First-principles data

We ran RPBE on the (100) surface of t-ZrO$_{2}$ (5.4 Å thick layer) and found that its EA is 2.25 eV. Experiment gives ZrO2 (phase not stated) an electron affinity of 2.4 eV. When a (0001) slab of Ge$_{3}$N$_{4}$ (around 8 angstroms thick, outermost nitrogen swapped out for antimony) is calculated with PBE0@PBE, the EA is 4.11 eV. We ran HSEsol on the (110) surface of cubic BaCl$_{2}$ (7.7 Å thick layer) and found that its EA is 1.22 eV. When a sheet of CdCl2 [R-3m] (3 layers) is calculated with r²SCAN+D3(BJ), the EA is 3.98 eV. We ran r²SCAN on a 2D sheet of MoTe$_{4}$Br [P-1] (layer count 2) and found that its EA is 3.97 eV. We ran PBE+D3(BJ) on a sheet of BiSbSeTe2 [R3m] (1 layer) (remark: doubtful) and found that its EA is 4.38 eV. We ran PBE0@PBE on a 2D sheet of Ge$_{2}$SSe [P2$_{1}$/m] (layer count 2) and found that its EA is 3.07 eV. We ran GGA-PBEsol on a nanosheet of Pt2SSeTe2 [P3m1] (1 layer thick) (remark: doubtful) and found that its EA is 4.78 eV. We ran GGA-PBE on the (100) surface of HfO2 [Pca21] (5.2 Å film) and found that its EA is 3.48 eV. When HfO2 (phase not stated) is measured, the electron affinity is 2.5 eV. We ran GGA-PBEsol on the (11-20) surface of SnSi5 [P3m1] (4.0 Å film, hydrogen-capped) and found that its EA is 3.10 eV. We ran GGA-PBE on the (11-20) surface of SnSiGe$_{2}$ [P3m1] (film thickness: 4.1 Å, termination: H) and found that its EA is 2.88 eV. When the (110) surface of α-CsCl [Pm-3m] (14.4 Å thick layer) is calculated with DFT-LDA, the EA is 1.17 eV. When the (100) surface of Ga$_{2}$InN$_{3}$ [Cmc2$_{1}$] (9.9 Å thick layer) is calculated with HSE06@PBE, the EA is 4.52 eV. We ran optB88-vdW on the (100) surface of ZnLaSbO [P4/nmm] (4.2 Å thick layer) and found that its EA is 2.89 eV. When the (001) surface of rutile-type SiO$_{2}$ (4.0 Å thick layer) is calculated with HSE06@PBE, the EA is 4.60 eV. Measurements on SiO2 (phase not stated) find an electron affinity of 0.9 eV. When the (10-10) surface of K$_{2}$Sb$_{2}$HfS$_{6}$ [P-3] (17.6 Å thick layer) is calculated with GGA-PBEsol, the EA is 2.63 eV. When a (11-20) slab of SrRbCO$_{3}$F (around 8 angstroms thick, outermost oxygen swapped out for selenium) is calculated with DFT-LDA, the EA is 2.66 eV. We ran PBE+D3(BJ) on a 2D sheet of In$_{2}$TeSe [R3m] (layer count 3) (remark: doubtful) and found that its EA is 4.27 eV. When the (11-20) surface of 15R-ZnS [R3m] (3.8 Å thick layer) is calculated with DFT-LDA, the EA is 3.31 eV. Experimentally, ZnS (zincblende, F-43m) has an electron affinity of 3.9 eV. When a sheet of Ga4SeS3 is calculated with GGA-PBE (remark: doubtful), the EA is 3.89 eV. When the (111) surface of Mg$_{3}$P$_{2}$ [Pn-3m] (10.4 Å thick layer) is calculated with HSE06@PBE, the EA is 2.57 eV. When the (001) surface of tetragonal scheelite VBiO$_{4}$ (8.7 Å thick layer) is calculated with GGA-PBEsol, the EA is 5.27 eV. We ran HSE03 on a 2D sheet of Tl$_{2}$O [R-3m] (layer count 2) and found that its EA is 3.80 eV. When the (010) surface of Ge$_{2}$ScSbTe$_{5}$ [Cm] (8.9 Å thick layer) is calculated with GGA-PBEsol, the EA is 4.41 eV.